Simulation summary

[HSE03] Co-Pt compound Co2Pt [No. 62], (100) face, d_slab = 10.3 Å: calculated electronic band gap = 0.0 eV